Simulation summary

r²SCAN run on lithium dysprosium sulfide (LiDyS2) (space group R-3m, No. 166) finished: incompressibility = 52 GPa
r²SCAN+rVV10 run on yttrium sulfide (Y2S) (space group P4/nmm, No. 129) finished: incompressibility = 70 GPa
r²SCAN run on lanthanum iron rhodium phosphide (LaFeRhP2) (space group I-4m2, No. 119) finished: incompressibility = 102 GPa
r²SCAN run on intermetallic MnPt5Zn6 (space group Cmmm, No. 65) finished: incompressibility = 173 GPa
r²SCAN run on intermetallic Ti6NbMo2 (space group P-3m1, No. 164) finished: incompressibility = 139 GPa
r²SCAN run on La3RhPt2Sn3 (space group P-62m) finished: incompressibility = 101 GPa
r²SCAN run on B2 ErZn finished: incompressibility = 71 GPa
r²SCAN run on MnIrPd6 (space group Fm-3m) finished: incompressibility = 196 GPa
r²SCAN run on Mg2RuO4 (space group P4122) finished: incompressibility = 164 GPa
r²SCAN run on colquiriite-type LiSAF finished: incompressibility = 66 GPa
r²SCAN run on K2ZnCr4O14·2H2O (space group P-1, No. 2) finished: incompressibility = 27 GPa
r²SCAN run on diruthenium phosphide (space group Pnma, No. 62) finished: incompressibility = 255 GPa
r²SCAN run on intermetallic Ca2Al3 (space group Fdd2, No. 43) finished: incompressibility = 47 GPa
r²SCAN run on Y4Ga12Sn (space group Im-3m) finished: incompressibility = 74 GPa
r²SCAN run on Sc4HfCo5 (space group P4/mmm) finished: incompressibility = 111 GPa
r²SCAN+U run on Ti3NbV2(PO4)6 (space group R3, No. 146) finished: incompressibility = 135 GPa